{"formula": "monoclinic intermetallic IrRhAl4", "sg": "#12", "case": "(010)-oriented surface, 7.1 Å slab", "xc": "r2SCAN", "surface energy [J m-2]": 2.26}
{"formula": "trigonal Sn5Ge7 (tin germanide)", "sg": "#156", "case": "Bi dopant on a Ge site (Bi_Ge) (site 1 of 7), on 1 of 21 sublattice sites", "xc": "r2SCAN", "substitution energy [eV]": 0.48}
{"formula": "rhombohedral intermetallic Ag4Cu3", "sg": "#166", "case": "neutral vacancy on the Ag sublattice (V_Ag) (next to 12 Ag), periodic cell with 28 atoms", "xc": "PBEsol", "density of electronic states g(E) within roughly 0.4 eV on either side of the Fermi level [states/eV per atom]": 0.277}
{"formula": "triclinic Hf2Nb16C15 (hafnium niobium carbide)", "sg": "#1", "case": "dopants close together", "xc": "HSE06", "density of electronic states g(E) within roughly 0.4 eV on either side of the Fermi level [states/eV per atom]": 0.258}
{"formula": "In3Te", "sg": "R-3m", "case": "(11-20) surface, 6.2 Å film", "xc": "PET-MAD-S 1.6 (machine-learned potential)", "surface energy [J m-2]": 0.32}
{"formula": "HgZn3STe3", "sg": "Amm2", "case": "(010) surface, 21.2 Å film", "xc": "PBEsol", "computed minimum vertical band gap [eV]": 0.248}
{"formula": "FePd2Cu", "case": "(100) film, about 8 Å thick ({110} on the underlying tetragonal axes)", "xc": "PBEsol", "unit cell dimension a [Å]": 3.879, "lattice constant b [Å]": 7.002, "mean nearest-neighbor separation [Å]": 2.563, "vertical distance between the top and bottom atoms [Å]": 5.820}
{"formula": "tetragonal Zn2SSe", "sg": "#122", "xc": "TM", "mean atomic volume [Å^3/atom]": 20.8}
{"formula": "orthorhombic Zr2Ta2MoC5 (zirconium tantalum molybdenum carbide)", "sg": "#44", "case": "(010)-oriented surface, 6.8 Å slab", "xc": "PBEsol", "density of electronic states g(E) within roughly 0.2 eV on either side of the Fermi level [states/eV per atom]": 0.348}
{"formula": "MoTe2", "sg": "P-6m2", "case": "sheet, 2 layers", "xc": "r2SCAN+rVV10", "E_vac − E_VBM [eV]": 5.08, "measured": "MoTe2 (P63/mmc): ionisation energy 4.9 eV ((0001) face, photoemission)"}
{"formula": "BeOsSi", "sg": "I4mm", "xc": "PET-OMat-S+D3(BJ) (machine-learned potential)", "elastic stiffness constant C44 [GPa]": 212.4, "Poisson's ratio νH in the Hill approximation": 0.209, "longitudinal wave velocity of the polycrystalline aggregate [km/s]": 6.714, "transverse elastic wave velocity in the polycrystal [km/s]": 4.071, "Debye characteristic temperature from elastic data [K]": 599.4}
{"formula": "trigonal intermetallic InSnBi", "sg": "#156", "case": "(11-20)-oriented surface, 8.5 Å slab", "xc": "HSE12s", "remark": "doubtful", "density of electronic states g(E) within roughly 0.2 eV on either side of the Fermi level [states/eV per atom]": 0.444}
{"formula": "Pd6Ag2B", "sg": "Fm-3m", "case": "(111) surface, 18.5 Å film", "xc": "HSE06", "remark": "doubtful", "density of electronic states g(E) within roughly 0.2 eV on either side of the Fermi level [states/eV per atom]": 0.244}
{"formula": "tetragonal Ta5Te4 (tantalum telluride)", "sg": "#87", "xc": "MACE-MPA-0 (machine-learned potential)", "mean atomic volume [Å^3/atom]": 22.0}
{"formula": "orthorhombic Ba2MgAsSb", "sg": "#36", "case": "(100)-oriented surface, 9.5 Å slab", "xc": "PBEsol", "surface energy [J m-2]": 0.72}
{"formula": "tetragonal intermetallic PdNiAu6", "sg": "#139", "case": "(100)-oriented surface, 8.1 Å slab", "xc": "r2SCAN", "workfunction [eV]": 5.15}
{"formula": "monoclinic intermetallic TiTa2W2Mo4", "sg": "#12", "case": "(100)-oriented surface, 19.2 Å slab", "xc": "EAM (force field)", "surface energy [J m-2]": 2.66}
{"formula": "orthorhombic intermetallic ScZr4In", "sg": "#65", "case": "(010)-oriented surface, 7.1 Å slab", "xc": "mBEEF", "remark": "doubtful: it includes the strain energy of another functional's geometry", "surface energy [J m-2]": 1.88}
{"formula": "tetragonal intermetallic ZrTi2Al5", "sg": "#139", "case": "Ge dopant on an Al site (Ge_Al) (next to 8 Al and 4 Zr), on 1 of 25 sublattice sites", "xc": "BEEF-vdW", "density of electronic states g(E) within roughly 0.4 eV on either side of the Fermi level [states/eV per atom]": 0.532}
{"formula": "Ti2C", "sg": "I41/amd", "case": "Au substituting for Ti, 1 in 16", "xc": "SevenNet-0 (machine-learned potential)", "substitution energy [eV]": 2.29}
{"formula": "monoclinic SnHfNb2S8 (tin hafnium niobium sulfide)", "sg": "#10", "case": "neutral Sn-on-Nb antisite (Sn_Nb) (site 1 of 2), periodic cell with 24 atoms", "xc": "MS-B86bl", "density of electronic states g(E) within roughly 0.4 eV on either side of the Fermi level [states/eV per atom]": 0.369}
{"formula": "Fe8Al2Si", "sg": "C2/m", "case": "(100) surface, 5.0 Å film", "xc": "PBEsol", "computed band gap Eg [eV]": 0.00}
{"formula": "monoclinic Zr2Ta3Ge4 (zirconium tantalum germanide)", "sg": "#14", "xc": "PBEsol", "density of electronic states g(E) within roughly 0.4 eV on either side of the Fermi level [states/eV per atom]": 0.371}
{"formula": "Rb2Se5", "sg": "C2/m", "case": "(010) surface, 8.5 Å film", "xc": "PBEsol", "computed minimum vertical band gap [eV]": 0.964}